We ran GGA-PBEsol on Sc3SiTe2 [Immm] and found that its D(E) averaged from about 0.2 eV below to about 0.2 eV above E_F is 0.392 states/eV per atom, its G_VRH is 43.57 GPa, its E_VRH is 109.0 GPa, its Voigt-Reuss-Hill Poisson ratio ν_VRH is 0.251, its polycrystalline longitudinal sound velocity is 5.093 km/s and its v_t (polycrystal) is 2.939 km/s. We ran r2SCAN+SOC on TiNb4 [C2/m, monoclinic] and found that its D(E) averaged from about 0.2 eV below to about 0.2 eV above E_F is 1.379 states/eV per atom. When Sc3Ni2Zn [P4/mmm, tetragonal] ((100) biaxial strain, ε = -2.4%) is calculated with r2SCAN meta-GGA, the D(E) averaged from about 0.2 eV below to about 0.2 eV above E_F is 0.589 states/eV per atom, the elastic strain energy is 10.08 meV atom⁻¹ and the mean in-plane normal stress in the tension-positive convention is -3.733 GPa. When beta-elemental tin (-1.2% [100] uniaxial strain) is calculated with GGA-PBEsol, the D(E) averaged from about 0.2 eV below to about 0.2 eV above E_F is 0.465 states/eV per atom, the mean magnitude of the group velocity on the Fermi surface is 12.83 10⁵ m/s, the direction-averaged ω_p is 9.175 eV, the orientationally averaged ρλ figure of merit is 8.288 10⁻¹⁶ Ω m² and the uniaxial stress (+ tensile, − compressive) is 0.154 GPa. When Zr2Ti2GeSi [P4mm, tetragonal] is calculated with AM05, the D(E) averaged from about 0.2 eV below to about 0.2 eV above E_F is 0.855 states/eV per atom. When HfZr3O [Pm-3m, cubic] is calculated with HSE06 hybrid DFT, the D(E) averaged from about 0.2 eV below to about 0.2 eV above E_F is 0.515 states/eV per atom. We ran GGA-PBEsol on Nb2VRh [P4/mmm] and found that its D(E) averaged from about 0.2 eV below to about 0.2 eV above E_F is 0.886 states/eV per atom, its mean magnitude of the group velocity on the Fermi surface is 2.949 10⁵ m/s, its G_VRH is 50.03 GPa, its E_VRH is 139.4 GPa, its C11 is 276.8 GPa and its C12 is 203.7 GPa. When β-WB [Cmcm] is calculated with HSE06 hybrid DFT, the D(E) averaged from about 0.2 eV below to about 0.2 eV above E_F is 0.322 states/eV per atom and the mean magnitude of the group velocity on the Fermi surface is 7.680 10⁵ m/s.